Computed values

formula; space group; case; functional; result
Bi2Ti4O11; C2/m, no. 12; under biaxial strain of +2% in the (001) plane, other dimensions fixed; hybrid DFT (HSE06); "mean distance to the nearest neighbour 1.944 Å; shortest distance from Bi to its first shell of neighbours 2.114 Å; longest distance from Bi to its first shell of neighbours 2.469 Å"
MgTiN2; Pmmn, no. 59; -; DFT (r2SCAN); hole mass (harmonic mean over directions) 0.562 m_e